Computed values

With PBEsol, we obtain for BaAg2TiTeS2Se (P1) a calculated band-gap energy of 1.01 eV.
With PBEsol, we obtain for Er2NO (R-3m) (remark: not the ground state) a calculated band-gap energy of 0.00 eV.